Simulation summary

[r2SCAN+D3(BJ)] HfSn3S6Se2 (space group P3m1), neutral S-on-Sn antisite (site 3 of 3), 36-atom cell: mean outward shift of the defect site's first shell of neighbours = -0.092 Å, largest shift of a host atom = 0.098 Å
[GGA-PBEsol] Ge1 Mg2 (space group P4/nmm), Pb_Mg center (12-fold site), 1 in 16: substitution energy = 1.12 eV
[WC] Co1 La2 Ru3 (space group R-3m), neutral O_i center, 24-atom cell, from the pure elements (remark: doubtful: it includes the strain energy of another functional's geometry): defect formation energy = -2.23 eV
[HSE06+D3(BJ)] Au1 H1 Te1 (space group P-1), neutral V_H center, 36-atom cell, from the pure elements (remark: doubtful: it includes the strain energy of another functional's geometry): defect formation energy = 1.55 eV
[HSE] Cd1 Hg2 Te4 Zn1 (space group P-4m2): calculated widest gap near the Fermi level = 0.765 eV, calculated gap between filled and empty levels = 0.765 eV
[r²SCAN] Cu3Au-type PdCu3, Ir_Cu center, 1 in 24: substitution energy = 0.94 eV
[r²SCAN] cubic K2OsBr6: density of states within about 0.4 eV of the Fermi level = 0.392 states/eV per atom, spin polarisation near the Fermi level = -99.22 %, largest spin moment on one atom = 1.520 μB
[HISS] In1 Pd1 Rh1 Y1 (space group F-43m), neutral In_Rh center, 32-atom cell: density of states within about 0.4 eV of the Fermi level = 0.427 states/eV per atom
[N12] GdNbO4 (space group I41/a), (001) surface, 11.0 Å film (remark: doubtful: it includes the strain energy of another functional's geometry): surface energy = 0.74 J/m2
[vdW-DF2] Co4 Cu1 Ni1 (space group P-6): density of states within about 0.4 eV of the Fermi level = 1.076 states/eV per atom, spin polarisation near the Fermi level = -66.34 %, largest spin moment on one atom = 1.603 μB
[HISS] B4 Hf1 Nb5 (space group P4/m): volume = 12.8 Å³/atom
[PBEsol+D3(BJ)] ordered In0.5Ga0.5N (space group Pm), Cd_Ga center (site 2 of 3), 1 in 6 (remark: doubtful: it includes the strain energy of another functional's geometry): substitution energy = 3.32 eV
[v2-sregTM] (11-20) Ge1 Ir1 Ti1 surface (space group P-6m2), 8.5 Å film: work function = 4.60 eV
[GGA-PBEsol] (001) Ni4 Rh5 surface (space group I4/mmm), 3.6 Å film: spin polarisation near the Fermi level = -33.81 %, largest spin moment on one atom = 0.763 μB
[r²SCAN] Ge3 Hf3 Ti2 (space group P63/mcm), Si_Ge center, 1 in 12: lattice constant a = 7.798 Å, lattice constant c = 5.328 Å, mean distance from the doped site to its 11 nearest neighbours = 2.813 Å, change in volume per atom = -0.302 %
[GGA-PBEsol] MgNiP (space group P4/nmm), Ca substituting for Mg, 1 in 16: density of states within about 0.4 eV of the Fermi level = 0.539 states/eV per atom